Relaxed structures from a DFT study of Mo on Si's site at the C core of the basal 90° Shockley partial in SiC (P63mc)

They can include metastable forms and reference structures, such as a clean host or a free molecule. Learned potentials proposed many of the starting structures, and made any amorphous part.

The defect in the dipole's cell (C448MoSi447, charge -2), relaxed in r2SCAN:
896
Lattice="19.5527 -20.1928 -1.5565 17.7566 20.1928 1.5522 0 0 12.3107" pbc="T T T"
Si 9.005 -2.365 -0.182
C 17.574 -17.968 -0.022
Si 19.367 -17.346 -0.02
C 19.452 -15.451 -0.018
Si 15.938 -14.801 -0.016
Si 21.244 -14.825 -0.019
C 15.97 -12.912 -0.014
C 21.283 -12.92 -0.017
Si 14.207 -12.282 -0.013
Si 19.514 -12.291 -0.015
Si 24.854 -12.307 -0.02
C 14.208 -10.413 -0.011
C 19.522 -10.398 -0.012
C 24.865 -10.393 -0.014
Si 12.432 -9.801 -0.012
Si 17.745 -9.77 -0.01
Si 23.085 -9.755 -0.013
Si 28.434 -9.761 -0.014
C 12.421 -7.935 -0.017
C 17.725 -7.879 -0.007
C 23.078 -7.843 -0.009
C 28.444 -7.829 -0.008
Si 8.886 -7.346 -0.025
Si 14.178 -7.294 -0.009
Si 19.492 -7.244 -0.007
Si 24.86 -7.198 -0.008
Si 30.237 -7.208 -0.017
C 8.895 -5.498 -0.046
C 14.145 -5.426 -0.005
C 19.442 -5.355 -0.004
C 24.832 -5.285 -0.002
C 30.263 -5.289 -0.022
Si 10.658 -4.895 -0.011
Si 5.42 -4.791 -0.022
Si 15.882 -4.755 -0.002
Si 21.205 -4.708 -0.006
Si 32.085 -4.692 -0.015
Si 26.621 -4.619 0.031
C 10.679 -3.079 -0.004
C 5.498 -2.915 -0.023
C 15.791 -2.868 0.004
C 21.092 -2.813 -0.008
C 32.164 -2.786 -0.022
Si 14.002 -2.26 0.01
Si 3.79 -2.225 -0.014
Si 19.27 -2.2 -0.001
Si 24.643 -2.117 0.013
Si 30.377 -2.111 -0.032
C 13.797 -0.381 0.023
C 3.952 -0.336 -0.014
C 19.061 -0.316 0.002
C 36.003 -0.306 -0.017
Si 5.798 0.269 0.028
C 26.566 -2.685 0.091
Si 11.956 0.202 0.087
Si 27.168 0.535 0.371
Mo 9.057 0.12 1.308
C 8.117 -2.968 1.422
Si 25.077 0.533 1.405
C 20.223 -17.98 1.522
Si 22.036 -17.364 1.521
C 22.115 -15.463 1.521
C 16.804 -15.437 1.521
Si 18.584 -14.812 1.52
Si 23.92 -14.848 1.518
C 13.325 -12.89 1.527
C 18.623 -12.915 1.523
C 23.952 -12.932 1.521
Si 16.858 -12.287 1.524
Si 22.18 -12.295 1.522
C 11.551 -10.42 1.529
C 16.862 -10.405 1.527
C 22.191 -10.392 1.526
C 27.54 -10.403 1.525
Si 9.774 -9.812 1.526
Si 15.087 -9.784 1.529
Si 20.41 -9.764 1.528
Si 25.762 -9.753 1.525
C 9.77 -7.951 1.516
C 15.069 -7.905 1.531
C 20.394 -7.864 1.531
C 25.764 -7.829 1.53
Si 11.54 -7.342 1.528
Si 16.828 -7.262 1.532
Si 22.169 -7.226 1.531
Si 27.551 -7.188 1.535
C 11.53 -5.496 1.53
C 6.275 -5.44 1.513
C 16.781 -5.38 1.537
C 22.123 -5.331 1.533
C 27.559 -5.267 1.547
Si 8.048 -4.839 1.477
Si 13.26 -4.805 1.535
Si 18.531 -4.729 1.536
Si 23.895 -4.677 1.535
Si 29.387 -4.658 1.531
C 2.896 -2.863 1.528
C 13.207 -2.933 1.546
C 18.421 -2.838 1.539
C 23.779 -2.782 1.537
C 29.456 -2.761 1.53
Si 11.438 -2.339 1.531
Si 6.414 -2.241 1.489
Si 16.613 -2.222 1.547
Si 21.941 -2.176 1.536
Si 33.12 -2.177 1.521
C 6.579 -0.402 1.496
C 1.333 -0.316 1.537
C 21.695 -0.294 1.533
C 33.357 -0.284 1.494
Si 3.15 0.3 1.537
Si 19.892 0.325 1.545
Si 35.16 0.333 1.515
Si 29.925 0.391 1.521
C 3.337 2.197 1.534
C 8.834 2.22 1.488
C 19.722 2.218 1.546
Si 10.662 2.683 1.54
Si 5.167 2.803 1.527
Si 21.463 2.863 1.542
Si 31.856 2.889 1.539
C 10.677 4.65 1.541
C 5.24 4.71 1.531
C 16.06 4.705 1.547
C 21.393 4.747 1.547
C 31.919 4.774 1.539
Si 7.052 5.313 1.519
Si 12.448 5.301 1.546
Si 17.828 5.349 1.546
Si 28.423 5.453 1.547
C 7.075 7.241 1.532
C 12.444 7.224 1.545
C 17.796 7.247 1.545
C 23.117 7.281 1.548
C 28.424 7.316 1.543
Si 10.654 7.849 1.542
Si 16.008 7.863 1.545
Si 21.34 7.887 1.546
Si 26.649 7.913 1.549
C 10.658 9.775 1.543
C 16.007 9.761 1.544
C 21.331 9.765 1.543
C 26.644 9.771 1.541
Si 14.229 10.398 1.544
Si 19.56 10.397 1.543
Si 24.869 10.386 1.542
C 14.254 12.307 1.545
C 19.577 12.287 1.541
C 24.87 12.251 1.536
Si 16.044 12.928 1.544
Si 21.354 12.907 1.539
C 16.1 14.822 1.544
C 21.397 14.785 1.537
Si 17.899 15.451 1.542
C 18.006 17.346 1.544
Si 16.259 17.992 1.543
Si 27.663 -2.095 1.606
C 11.227 -0.503 1.566
C 16.394 -0.338 1.564
Si 14.55 0.266 1.589
C 14.366 2.166 1.559
C 30.08 2.284 1.555
C 24.908 2.384 1.552
Si 16.134 2.81 1.552
Si 26.659 2.988 1.602
C 26.662 4.842 1.574
Si 23.143 5.402 1.552
C 28.155 -0.242 1.736
C 8.897 -5.485 3.034
C 5.532 -2.901 3.047
Si 8.935 -2.443 3.007
Si 24.684 -2.121 3.045
C 8.903 -0.638 2.955
C 30.818 -0.252 3.011
C 24.411 -0.239 3.002
Si 5.835 0.26 3.027
Si 32.562 0.357 3.046
Si 7.893 2.767 3.002
C 17.568 -17.967 3.057
Si 19.363 -17.343 3.057
C 19.448 -15.449 3.059
Si 15.948 -14.787 3.061
Si 21.24 -14.823 3.057
C 15.977 -12.903 3.064
C 21.281 -12.919 3.06
Si 14.209 -12.284 3.067
Si 19.512 -12.29 3.062
Si 24.853 -12.306 3.06
C 14.21 -10.415 3.069
C 19.521 -10.398 3.066
C 24.866 -10.392 3.064
Si 12.435 -9.805 3.068
Si 17.743 -9.771 3.068
Si 23.085 -9.755 3.065
Si 28.434 -9.76 3.066
C 12.425 -7.943 3.066
C 17.724 -7.88 3.071
C 23.078 -7.843 3.069
C 28.444 -7.828 3.075
Si 8.89 -7.34 3.05
Si 14.179 -7.294 3.07
Si 19.491 -7.244 3.071
Si 24.861 -7.199 3.069
Si 30.237 -7.207 3.075
C 14.145 -5.424 3.075
C 19.44 -5.356 3.074
C 24.835 -5.288 3.07
C 30.265 -5.289 3.082
Si 10.659 -4.876 3.063
Si 5.434 -4.783 3.053
Si 15.881 -4.753 3.077
Si 21.202 -4.71 3.072
Si 32.091 -4.7 3.071
Si 26.624 -4.622 3.075
C 10.667 -3.028 3.08
C 15.784 -2.865 3.087
C 21.085 -2.818 3.073
C 32.184 -2.805 3.073
C 26.574 -2.689 3.078
Si 13.988 -2.256 3.094
Si 3.813 -2.227 3.061
Si 19.266 -2.202 3.078
Si 30.414 -2.115 3.066
C 3.994 -0.338 3.08
C 19.048 -0.319 3.077
C 35.996 -0.304 3.065
Si 0.502 0.32 3.078
Si 17.241 0.304 3.09
Si 22.553 0.358 3.051
C 11.629 2.094 3.097
C 6.046 2.161 3.059
C 17.064 2.199 3.087
C 22.352 2.245 3.083
C 32.706 2.251 3.071
C 27.523 2.373 3.147
Si 13.419 2.76 3.094
Si 18.815 2.839 3.082
Si 24.067 2.928 3.102
Si 34.483 2.866 3.068
Si 29.274 2.994 3.09
C 7.94 4.684 3.06
C 13.366 4.67 3.086
C 18.736 4.727 3.083
C 24.028 4.798 3.102
C 29.297 4.845 3.081
Si 9.754 5.276 3.07
Si 15.142 5.323 3.085
Si 20.494 5.371 3.084
Si 25.779 5.442 3.107
Si 31.068 5.43 3.079
C 9.758 7.215 3.08
C 15.12 7.233 3.084
C 20.462 7.261 3.084
C 25.768 7.307 3.092
Si 7.978 7.864 3.075
Si 13.33 7.854 3.083
Si 18.68 7.876 3.083
Si 23.993 7.904 3.087
Si 29.31 7.912 3.083
C 13.332 9.766 3.084
C 18.674 9.764 3.082
C 23.985 9.769 3.081
Si 11.554 10.416 3.082
Si 16.899 10.397 3.082
Si 22.215 10.396 3.08
C 11.571 12.343 3.085
C 16.923 12.296 3.082
C 22.226 12.277 3.077
Si 13.37 12.948 3.083
Si 18.706 12.921 3.08
Si 24.001 12.885 3.073
C 13.415 14.849 3.082
C 18.761 14.81 3.08
Si 20.551 15.439 3.077
Si 15.227 15.465 3.082
C 15.329 17.363 3.081
Si 18.919 17.982 3.083
C 13.706 -0.385 3.154
Si 11.765 0.184 3.154
Si 27.874 0.561 3.441
Si 8.418 0.239 4.454
Si 29.968 0.536 4.468
C 8.778 2.11 4.544
C 20.222 -17.978 4.593
Si 22.032 -17.359 4.593
C 22.112 -15.46 4.595
C 16.8 -15.438 4.599
Si 18.581 -14.812 4.599
Si 23.916 -14.846 4.592
C 13.322 -12.897 4.606
C 18.622 -12.915 4.601
C 23.95 -12.931 4.596
Si 16.857 -12.286 4.604
Si 22.178 -12.294 4.599
C 11.552 -10.421 4.607
C 16.862 -10.404 4.607
C 22.191 -10.392 4.603
C 27.54 -10.403 4.603
Si 9.775 -9.814 4.602
Si 15.087 -9.782 4.608
Si 20.41 -9.762 4.605
Si 25.762 -9.751 4.603
C 9.771 -7.955 4.591
C 15.068 -7.902 4.611
C 20.396 -7.862 4.608
C 25.763 -7.826 4.608
Si 11.539 -7.341 4.602
Si 16.827 -7.261 4.611
Si 22.172 -7.223 4.608
Si 27.547 -7.179 4.613
C 6.267 -5.458 4.592
C 11.528 -5.49 4.606
C 16.78 -5.379 4.616
C 22.129 -5.326 4.61
C 27.537 -5.243 4.625
Si 8.039 -4.879 4.58
Si 13.261 -4.81 4.616
Si 18.53 -4.729 4.614
Si 23.906 -4.669 4.608
Si 29.341 -4.607 4.607
C 8.088 -3.032 4.551
C 2.904 -2.86 4.602
C 13.206 -2.933 4.633
C 18.42 -2.838 4.618
C 23.813 -2.767 4.6
C 29.338 -2.632 4.602
Si 6.417 -2.279 4.586
Si 16.616 -2.221 4.623
Si 21.952 -2.174 4.605
Si 33.13 -2.177 4.602
C 6.63 -0.381 4.625
C 1.362 -0.315 4.621
C 16.413 -0.337 4.632
C 21.695 -0.295 4.582
C 33.357 -0.285 4.6
Si 3.195 0.299 4.63
Si 14.589 0.273 4.644
Si 19.89 0.325 4.605
Si 35.157 0.334 4.606
Si 25.118 0.385 4.601
C 3.357 2.194 4.621
C 14.387 2.171 4.629
C 19.717 2.218 4.62
C 24.955 2.283 4.633
C 30.137 2.386 4.618
Si 10.669 2.679 4.609
Si 5.194 2.785 4.614
Si 16.147 2.815 4.625
Si 21.457 2.863 4.619
Si 31.888 2.932 4.612
C 10.651 4.621 4.621
C 5.249 4.698 4.616
C 16.066 4.709 4.624
C 21.39 4.749 4.622
C 26.66 4.829 4.649
C 31.938 4.803 4.615
Si 7.058 5.314 4.604
Si 12.444 5.287 4.621
Si 17.832 5.351 4.622
Si 23.136 5.415 4.628
Si 28.424 5.443 4.63
C 7.075 7.24 4.615
C 12.435 7.214 4.622
C 17.798 7.249 4.622
C 23.113 7.289 4.625
C 28.425 7.309 4.624
Si 10.651 7.852 4.617
Si 16.01 7.865 4.621
Si 21.338 7.891 4.622
Si 26.65 7.911 4.628
C 10.659 9.775 4.621
C 16.008 9.763 4.621
C 21.33 9.768 4.619
C 26.644 9.769 4.619
Si 14.23 10.401 4.621
Si 19.56 10.399 4.62
Si 24.87 10.387 4.618
C 14.254 12.31 4.622
C 19.579 12.29 4.618
C 24.872 12.255 4.612
Si 16.045 12.929 4.62
Si 21.358 12.911 4.616
C 16.1 14.823 4.62
C 21.406 14.792 4.614
Si 17.9 15.452 4.619
C 18.007 17.349 4.621
Si 16.258 17.993 4.621
Si 11.436 -2.387 4.651
Si 27.381 -2.066 4.673
Si 26.665 2.97 4.675
C 26.893 -0.235 4.799
C 11.027 -0.561 4.876
C 9.501 -0.555 5.672
Si 8.99 -2.389 6.029
C 17.57 -17.968 6.13
Si 19.362 -17.343 6.131
C 19.448 -15.449 6.135
Si 15.938 -14.801 6.139
Si 21.239 -14.822 6.134
C 15.97 -12.911 6.142
C 21.28 -12.918 6.137
Si 14.207 -12.283 6.143
Si 19.512 -12.29 6.14
Si 24.852 -12.306 6.135
C 14.208 -10.413 6.145
C 19.521 -10.397 6.143
C 24.866 -10.392 6.141
Si 12.432 -9.801 6.147
Si 17.744 -9.77 6.145
Si 23.085 -9.755 6.143
Si 28.435 -9.76 6.142
C 12.42 -7.934 6.148
C 17.725 -7.879 6.148
C 23.078 -7.843 6.146
C 28.444 -7.829 6.147
Si 8.891 -7.361 6.13
Si 19.493 -7.243 6.148
Si 24.86 -7.198 6.147
Si 30.237 -7.207 6.138
C 8.902 -5.52 6.113
C 30.263 -5.289 6.133
Si 5.423 -4.801 6.127
Si 21.205 -4.708 6.149
Si 32.084 -4.692 6.14
C 5.509 -2.916 6.119
C 21.092 -2.813 6.147
C 32.163 -2.786 6.133
Si 3.806 -2.233 6.146
Si 30.376 -2.111 6.123
C 24.234 -0.263 6.105
C 36.008 -0.306 6.136
C 30.638 -0.219 6.075
Si 0.5 0.322 6.146
Si 22.489 0.349 6.131
Si 32.493 0.367 6.117
C 32.693 2.252 6.149
Si 7.948 2.735 6.121
Si 34.477 2.864 6.149
C 7.951 4.659 6.143
Si 14.177 -7.291 6.151
C 14.142 -5.418 6.159
C 19.443 -5.354 6.151
C 24.832 -5.285 6.153
Si 10.657 -4.9 6.152
Si 15.882 -4.754 6.157
Si 26.621 -4.619 6.186
C 10.67 -3.074 6.174
C 15.788 -2.865 6.166
C 26.566 -2.685 6.246
Si 14 -2.26 6.173
Si 19.271 -2.2 6.154
Si 24.644 -2.117 6.168
C 13.796 -0.374 6.196
C 4.059 -0.341 6.194
C 19.062 -0.315 6.156
Si 5.942 0.247 6.228
Si 11.994 0.215 6.245
Si 17.243 0.307 6.17
C 6.09 2.148 6.173
C 11.681 2.114 6.158
C 17.064 2.2 6.168
C 22.343 2.244 6.154
C 27.512 2.351 6.226
Si 13.454 2.783 6.161
Si 18.817 2.837 6.162
Si 24.061 2.932 6.155
Si 29.265 2.942 6.173
C 13.377 4.683 6.163
C 18.737 4.727 6.162
C 24.025 4.8 6.16
C 29.291 4.814 6.167
Si 9.757 5.281 6.154
Si 15.152 5.331 6.161
Si 20.495 5.371 6.162
Si 25.779 5.44 6.181
Si 31.062 5.419 6.157
C 9.758 7.214 6.157
C 15.122 7.237 6.161
C 20.462 7.261 6.161
C 25.768 7.305 6.168
Si 7.977 7.867 6.153
Si 13.331 7.854 6.158
Si 18.681 7.876 6.16
Si 23.993 7.903 6.164
Si 29.31 7.913 6.161
C 13.335 9.764 6.159
C 18.674 9.765 6.159
C 23.985 9.768 6.157
Si 11.556 10.412 6.16
Si 16.9 10.397 6.159
Si 22.213 10.393 6.157
C 11.577 12.332 6.163
C 16.923 12.297 6.159
C 22.222 12.272 6.155
Si 13.372 12.946 6.162
Si 18.707 12.921 6.157
Si 23.997 12.873 6.15
C 13.421 14.846 6.164
C 18.763 14.81 6.156
Si 20.553 15.439 6.153
Si 15.23 15.464 6.16
C 15.336 17.362 6.16
Si 18.925 17.982 6.159
Si 27.167 0.535 6.526
Si 9.438 0.202 7.432
Si 8.039 -4.879 7.63
C 8.081 -3.037 7.555
C 33.354 -0.284 7.646
Si 25.077 0.533 7.56
C 8.965 2.101 7.603
C 20.216 -17.979 7.669
Si 22.025 -17.358 7.669
C 22.11 -15.459 7.671
C 16.803 -15.437 7.676
Si 18.583 -14.812 7.675
Si 23.913 -14.843 7.667
C 13.325 -12.891 7.683
C 18.623 -12.915 7.678
C 23.949 -12.929 7.672
Si 16.857 -12.287 7.68
Si 22.177 -12.294 7.677
C 11.551 -10.422 7.686
C 16.862 -10.405 7.683
C 22.191 -10.392 7.681
C 27.541 -10.403 7.679
Si 9.775 -9.814 7.684
Si 15.087 -9.784 7.684
Si 20.41 -9.763 7.683
Si 25.762 -9.753 7.681
C 9.771 -7.954 7.676
C 15.07 -7.904 7.686
C 20.395 -7.863 7.686
C 25.764 -7.829 7.685
Si 11.536 -7.334 7.691
Si 16.829 -7.262 7.688
Si 22.17 -7.226 7.686
Si 27.551 -7.188 7.69
C 6.262 -5.457 7.669
C 11.52 -5.478 7.7
C 16.782 -5.379 7.693
C 22.123 -5.331 7.688
C 27.559 -5.267 7.702
Si 13.251 -4.795 7.696
Si 18.533 -4.729 7.691
Si 23.895 -4.676 7.69
Si 29.387 -4.658 7.686
C 2.893 -2.869 7.677
C 13.184 -2.908 7.712
C 18.424 -2.837 7.694
C 23.779 -2.782 7.692
C 29.456 -2.761 7.685
Si 6.385 -2.354 7.673
Si 11.409 -2.317 7.708
Si 16.62 -2.22 7.704
Si 21.942 -2.176 7.69
Si 33.119 -2.177 7.674
C 1.339 -0.317 7.684
C 16.405 -0.336 7.718
C 21.696 -0.294 7.688
Si 3.153 0.304 7.691
Si 14.58 0.278 7.747
Si 19.894 0.326 7.699
Si 35.155 0.333 7.664
Si 29.924 0.391 7.676
C 3.342 2.199 7.687
C 14.379 2.173 7.716
C 19.722 2.218 7.701
C 30.08 2.284 7.711
C 24.908 2.384 7.708
Si 5.176 2.799 7.685
Si 10.75 2.751 7.693
Si 16.145 2.816 7.708
Si 21.463 2.863 7.697
Si 31.855 2.889 7.694
C 5.241 4.705 7.685
C 10.685 4.661 7.697
C 16.064 4.709 7.703
C 21.393 4.748 7.702
C 26.662 4.842 7.729
C 31.919 4.774 7.695
Si 7.053 5.311 7.674
Si 12.464 5.309 7.702
Si 17.832 5.351 7.701
Si 23.143 5.402 7.707
Si 28.424 5.453 7.702
C 7.074 7.238 7.688
C 12.443 7.225 7.7
C 17.797 7.249 7.699
C 23.118 7.281 7.703
C 28.425 7.315 7.699
Si 10.653 7.851 7.698
Si 16.01 7.865 7.7
Si 21.34 7.887 7.7
Si 26.65 7.912 7.705
C 10.659 9.774 7.699
C 16.008 9.762 7.699
C 21.331 9.764 7.697
C 26.645 9.77 7.697
Si 14.23 10.398 7.7
Si 19.56 10.397 7.697
Si 24.868 10.383 7.696
C 24.87 12.248 7.69
C 14.255 12.307 7.7
C 19.577 12.287 7.696
Si 16.045 12.928 7.698
Si 21.354 12.904 7.693
C 16.101 14.822 7.698
C 21.399 14.785 7.691
Si 17.9 15.45 7.695
C 18.008 17.345 7.695
Si 16.261 17.992 7.696
Si 27.663 -2.095 7.762
C 11.194 -0.427 7.788
Si 26.659 2.988 7.757
C 6.749 -0.517 7.872
C 28.154 -0.242 7.891
C 8.263 -0.528 8.638
Si 8.81 -2.349 9.104
C 17.568 -17.968 9.211
Si 19.362 -17.344 9.211
C 19.448 -15.45 9.214
Si 15.949 -14.788 9.217
Si 21.239 -14.823 9.213
C 15.977 -12.904 9.22
C 21.281 -12.919 9.215
Si 14.209 -12.284 9.223
Si 19.512 -12.291 9.218
Si 24.853 -12.307 9.211
C 14.209 -10.415 9.224
C 19.522 -10.398 9.221
C 24.866 -10.393 9.219
Si 12.434 -9.804 9.223
Si 17.744 -9.772 9.223
Si 23.085 -9.755 9.221
Si 28.434 -9.76 9.222
C 12.425 -7.94 9.222
C 17.725 -7.881 9.226
C 23.078 -7.843 9.224
C 28.444 -7.828 9.23
Si 8.887 -7.343 9.209
Si 14.179 -7.293 9.224
Si 19.492 -7.244 9.226
Si 24.861 -7.199 9.224
Si 30.237 -7.208 9.231
C 8.885 -5.49 9.191
C 14.146 -5.421 9.226
C 19.442 -5.356 9.229
C 24.835 -5.289 9.225
C 30.265 -5.29 9.238
Si 5.416 -4.813 9.217
Si 10.624 -4.836 9.219
Si 15.882 -4.752 9.232
Si 21.203 -4.71 9.228
Si 32.091 -4.7 9.226
Si 26.624 -4.622 9.231
C 10.58 -2.95 9.23
C 5.496 -2.938 9.216
C 15.788 -2.862 9.239
C 21.087 -2.818 9.228
C 32.184 -2.805 9.228
C 26.574 -2.689 9.233
Si 3.788 -2.244 9.218
Si 19.269 -2.201 9.233
Si 24.685 -2.121 9.201
Si 30.414 -2.115 9.222
C 3.959 -0.346 9.231
C 19.053 -0.318 9.231
C 30.817 -0.252 9.166
C 35.985 -0.305 9.212
C 24.411 -0.239 9.157
Si 0.485 0.321 9.22
Si 17.25 0.307 9.248
Si 22.553 0.358 9.207
Si 32.562 0.356 9.2
C 6.052 2.139 9.206
C 17.066 2.201 9.245
C 22.351 2.245 9.239
C 32.706 2.25 9.226
Si 7.933 2.716 9.153
Si 18.818 2.84 9.239
Si 34.482 2.866 9.223
Si 29.274 2.994 9.246
C 7.946 4.647 9.192
C 13.373 4.678 9.244
C 18.738 4.728 9.239
C 29.298 4.845 9.237
Si 9.753 5.274 9.233
Si 15.149 5.329 9.243
Si 20.495 5.372 9.24
Si 31.069 5.43 9.234
C 9.756 7.21 9.236
C 15.121 7.236 9.24
C 20.462 7.261 9.239
C 25.768 7.307 9.248
Si 7.977 7.866 9.229
Si 13.33 7.854 9.242
Si 18.681 7.876 9.238
Si 23.993 7.903 9.242
Si 29.31 7.911 9.239
C 13.333 9.765 9.24
C 18.673 9.764 9.236
C 23.984 9.767 9.236
Si 11.554 10.416 9.239
Si 16.899 10.397 9.238
Si 22.213 10.391 9.236
C 11.571 12.343 9.24
C 16.922 12.295 9.237
C 22.22 12.269 9.233
Si 13.37 12.948 9.238
Si 18.704 12.918 9.235
Si 23.995 12.871 9.229
C 13.414 14.849 9.237
C 18.759 14.807 9.234
Si 20.548 15.431 9.23
Si 15.226 15.464 9.236
C 15.328 17.362 9.233
Si 18.917 17.98 9.233
Si 13.996 -2.254 9.253
C 13.734 -0.374 9.302
Si 5.763 0.242 9.262
C 11.658 2.112 9.264
C 27.523 2.373 9.303
Si 13.442 2.773 9.261
Si 24.066 2.928 9.257
C 24.028 4.798 9.257
Si 25.78 5.442 9.263
Si 11.859 0.203 9.37
Si 27.874 0.561 9.597
Si 8.329 0.195 10.468
Si 29.968 0.535 10.624
C 20.22 -17.98 10.748
Si 22.03 -17.36 10.748
C 22.113 -15.461 10.749
Si 23.917 -14.845 10.746
C 9.769 -7.95 10.749
C 11.52 -5.475 10.745
Si 8.021 -4.867 10.725
C 8.046 -3.02 10.679
C 21.696 -0.295 10.738
C 8.764 2.081 10.699
Si 7.057 5.305 10.746
C 16.802 -15.439 10.755
Si 18.584 -14.814 10.755
C 13.322 -12.897 10.761
C 18.623 -12.917 10.757
C 23.951 -12.93 10.75
Si 16.858 -12.287 10.76
Si 22.179 -12.295 10.754
C 11.55 -10.42 10.761
C 16.863 -10.405 10.762
C 22.191 -10.392 10.759
C 27.539 -10.405 10.757
Si 9.774 -9.811 10.759
Si 15.088 -9.783 10.762
Si 20.411 -9.763 10.76
Si 25.762 -9.753 10.759
C 15.07 -7.903 10.763
C 20.396 -7.862 10.764
C 25.762 -7.827 10.764
Si 11.535 -7.331 10.751
Si 16.829 -7.262 10.765
Si 22.172 -7.223 10.764
Si 27.546 -7.179 10.769
C 6.257 -5.466 10.752
C 16.782 -5.38 10.769
C 22.13 -5.326 10.766
C 27.537 -5.243 10.781
Si 13.26 -4.809 10.766
Si 18.532 -4.73 10.769
Si 23.906 -4.669 10.763
Si 29.342 -4.607 10.763
C 2.888 -2.868 10.757
C 13.206 -2.939 10.774
C 18.423 -2.839 10.772
C 23.813 -2.767 10.755
C 29.338 -2.632 10.758
Si 11.439 -2.375 10.79
Si 6.373 -2.29 10.759
Si 16.621 -2.221 10.779
Si 21.953 -2.174 10.761
Si 33.13 -2.178 10.758
Si 27.381 -2.066 10.828
C 6.558 -0.399 10.8
C 1.32 -0.317 10.759
C 16.422 -0.336 10.785
C 33.357 -0.286 10.755
Si 3.128 0.303 10.77
Si 14.604 0.276 10.81
Si 19.891 0.325 10.762
Si 35.156 0.333 10.761
Si 25.117 0.385 10.756
C 3.336 2.198 10.759
C 14.388 2.173 10.793
C 19.717 2.218 10.777
C 24.955 2.282 10.789
C 30.138 2.386 10.774
Si 10.662 2.669 10.784
Si 5.172 2.798 10.756
Si 16.147 2.817 10.786
Si 21.457 2.863 10.775
Si 31.889 2.931 10.768
Si 26.665 2.969 10.831
C 10.646 4.616 10.775
C 5.241 4.705 10.756
C 16.067 4.71 10.781
C 21.39 4.749 10.778
C 26.66 4.829 10.805
C 31.939 4.802 10.771
Si 12.441 5.285 10.782
Si 17.833 5.352 10.779
Si 23.136 5.415 10.784
Si 28.423 5.442 10.786
C 7.075 7.235 10.76
C 12.434 7.212 10.777
C 17.798 7.249 10.777
C 23.113 7.288 10.781
C 28.424 7.308 10.779
Si 10.65 7.849 10.777
Si 16.01 7.865 10.778
Si 21.338 7.89 10.778
Si 26.65 7.911 10.784
C 10.658 9.773 10.776
C 16.008 9.763 10.777
C 21.328 9.765 10.775
C 26.644 9.769 10.776
Si 14.23 10.401 10.777
Si 19.558 10.396 10.776
Si 24.87 10.384 10.774
C 14.254 12.31 10.777
C 19.574 12.285 10.774
C 24.87 12.251 10.768
Si 16.044 12.928 10.776
Si 21.351 12.9 10.772
C 16.098 14.822 10.774
C 21.393 14.778 10.769
Si 17.897 15.45 10.773
C 18.002 17.347 10.771
Si 16.253 17.992 10.772
C 11.078 -0.552 10.955
C 26.893 -0.235 10.954
C 9.549 -0.638 11.533
C 30.64 -0.22 12.231
C 24.234 -0.263 12.261
Si 0.493 0.32 12.305
Si 17.24 0.304 12.33
Si 22.488 0.349 12.287
Si 32.495 0.367 12.274
C 11.651 2.106 12.321
C 6.025 2.166 12.296
C 17.062 2.198 12.326
C 22.343 2.244 12.31
C 32.695 2.252 12.305
Si 7.878 2.735 12.283
Si 13.428 2.777 12.324
Si 18.816 2.836 12.319
Si 24.061 2.932 12.311
Si 29.266 2.942 12.329
Si 34.479 2.863 12.305
C 7.939 4.669 12.28
C 13.372 4.68 12.319
C 18.737 4.726 12.318
C 24.025 4.8 12.315
C 29.291 4.814 12.322
Si 9.751 5.271 12.315
Si 15.146 5.328 12.318
Si 20.495 5.37 12.318
Si 25.779 5.439 12.337
Si 31.062 5.419 12.312
C 9.757 7.212 12.313
C 15.122 7.235 12.316
C 20.462 7.26 12.317
C 25.768 7.305 12.324
Si 7.978 7.862 12.306
Si 13.33 7.852 12.316
Si 18.68 7.875 12.317
Si 23.992 7.903 12.32
Si 29.309 7.913 12.315
C 13.334 9.763 12.314
C 18.673 9.763 12.316
C 23.984 9.768 12.314
Si 11.556 10.411 12.316
Si 16.899 10.396 12.316
Si 22.212 10.391 12.314
C 11.577 12.332 12.318
C 16.921 12.295 12.315
C 22.219 12.268 12.311
Si 13.372 12.945 12.318
Si 18.704 12.919 12.313
Si 23.994 12.869 12.309
C 13.421 14.846 12.319
C 18.757 14.807 12.312
Si 20.545 15.433 12.31
Si 15.23 15.464 12.315
C 15.336 17.361 12.315
Si 18.912 17.98 12.312
C 27.512 2.351 12.382
